{"formula": "Cs2CdS2", "sg": "Ibam", "case": "neutral Cd vacancy, 50-atom cell, from the pure elements", "xc": "DFT-PBEsol", "formation energy [eV]": 3.6}